## GaAlAsSb [R3m], Pb on the Ga site (Pb_Ga) (next to 4 As), 1 out of 8
hybrid DFT (HSE06) results
remark: doubtful: it includes the strain energy of another functional's geometry
energy of substitution: 1.55 eV

## TiMo2Al8 [Cm], W on the Mo site (W_Mo) (next to 12 Al), 1 out of 10
r2SCAN+rVV10 results
remark: doubtful: it includes the strain energy of another functional's geometry
energy of substitution: 0.64 eV

## Ti2MoC3 [Pnma], Hf substituting for Ti (site 1 of 2), 1 in 16
DFT (r2SCAN) results
energy of substitution: 0.23 eV

## Cu2ZnSnSe4 [I-42m], As on the Cu site (As_Cu), 1 out of 10
optPBE-vdW results
remark: doubtful
energy of substitution: 1.96 eV

## Ba2HfOS3 [Immm], P on the S site (P_S) (next to 1 Hf), 1 out of 15
DFT (r2SCAN) results
energy of substitution: 3.13 eV

## SrCuTaS4 [P21/m], Pd substituting for Cu, 1 in 4
BLYP results
remark: doubtful: it includes the strain energy of another functional's geometry
energy of substitution: 0.49 eV

## ZnBF5 [C2/c], Au on the Zn site (Au_Zn), 1 out of 4
r2SCAN+D4 results
remark: doubtful: it includes the strain energy of another functional's geometry
energy of substitution: 5.22 eV

## Pd2Si [P4/nmm], Al substituting for Si, 1 in 8
LAK results
remark: doubtful: it includes the strain energy of another functional's geometry
energy of substitution: -0.55 eV

## TaCr2 [Fd-3m], Cd substituting for Ta, 1 in 8
hybrid DFT (HSE06) results
energy of substitution: 1.74 eV

## BeP2 [C2/c], Pb on the P site (Pb_P) (site 1 of 5), 1 out of 16
r2SCAN+rVV10 results
remark: doubtful
energy of substitution: 2.59 eV

## Ra2ScPtO6 [Fm-3m], Ni on the Pt site (Ni_Pt), 1 out of 4
DFT (LDA) results
remark: doubtful: it includes the strain energy of another functional's geometry
energy of substitution: 1.24 eV

## rhombohedral BiAlO3 [R3c], Sb substituting for Al, 1 in 8
hybrid DFT (HSE06) results
remark: doubtful: it includes the strain energy of another functional's geometry
energy of substitution: 7.82 eV

## Ca3V2O8 [C2/m], Nb on the vanadium site (Nb_V), 1 out of 8
WC results
remark: doubtful: it includes the strain energy of another functional's geometry
energy of substitution: 0.00 eV

## MoCuAl4 [I4/mmm], In substituting for Al, 1 in 16
DFT-PBEsol results
energy of substitution: 0.49 eV

## wollastonite-type CaGeO3, Sc on the Ca site (Sc_Ca) (site 3 of 3), 1 out of 6
r2SCAN+rVV10 results
remark: doubtful: it includes the strain energy of another functional's geometry
energy of substitution: 1.12 eV

## In3GaAl2Sb6 [P2], Ge on the In site (Ge_In) (site 1 of 2), 1 out of 6
DFT-PBEsol results
remark: doubtful
energy of substitution: 0.79 eV

## Rb2MgCdF6 [Fm-3m], Zn substituting for Cd, 1 in 4
DFT-PBEsol results
energy of substitution: -0.34 eV

## HfTi3O8 [Immm], S on the O site (S_O) (site 2 of 3), 1 out of 32
rev-vdW-DF2 results
remark: doubtful: it includes the strain energy of another functional's geometry
energy of substitution: 4.51 eV

## GaAlBN3 [P21], Zn substituting for B, 1 in 6
hybrid DFT (HSE06) results
remark: doubtful: it includes the strain energy of another functional's geometry
energy of substitution: 4.97 eV

## W3MoSe7Te [Pm], Sb substituting for Se (site 5 of 7), 1 in 28
PET-OMat-S+D3(BJ) (machine-learned potential) results
energy of substitution: 1.65 eV

## chalcopyrite CdGeAs2 [I-42d], P substituting for As, 1 in 16
r2SCAN+D3(BJ)-ATM results
energy of substitution: -0.02 eV

## Co3CuAl4 [P4/mmm], Cd on the Al site (Cd_Al) (13-fold site), 1 out of 16
DFT (r2SCAN) results
energy of substitution: 1.73 eV

## CaMnIn4Se8 [R3m], As on the Se site (As_Se) (next to 4 In), 1 out of 16
DFT-PBEsol results
energy of substitution: 0.93 eV

## Mg3Cd2Zn3O8 [Cm], N on the O site (N_O) (site 4 of 8), 1 out of 16
DFT (r2SCAN) results
energy of substitution: 5.66 eV

## Mg3Zn5S5Se3 [Pm], In on the Zn site (In_Zn) (site 4 of 5), 1 out of 10
hybrid DFT (HSE06) results
energy of substitution: 2.00 eV

## Sn3Ge6Si [Cm], Pb substituting for Sn (site 1 of 3), 1 in 9
rSCAN results
remark: doubtful: it includes the strain energy of another functional's geometry
energy of substitution: 0.59 eV

## C14 TaCo2, Sc on the Ta site (Sc_Ta), 1 out of 12
r2SCAN+rVV10 results
energy of substitution: -0.20 eV

## UAsSb [P4/nmm], Si on the As site (Si_As), 1 out of 8
SevenNet-l3i5 (machine-learned potential) results
energy of substitution: 1.42 eV

## Ca2Al2O5 [Ima2], Cu on the Ca site (Cu_Ca), 1 out of 8
DFT (r2SCAN) results
energy of substitution: 6.27 eV

## Nb3Mn8In [P3m1], Ta on the Nb site (Ta_Nb) (next to 1 In, 12 Mn and 3 Nb), 1 out of 9
DFT-PBEsol results
energy of substitution: -0.15 eV

## Pb3SnSe2Te2 [R3m], I on the Te site (I_Te) (next to 6 Pb), 1 out of 8
MS1 results
remark: doubtful: it includes the strain energy of another functional's geometry
energy of substitution: 0.32 eV

## MgZnO2 [Pmma], Ga substituting for Zn (site 1 of 2), 1 in 8
optB86b-vdW results
remark: doubtful: it includes the strain energy of another functional's geometry
energy of substitution: 1.23 eV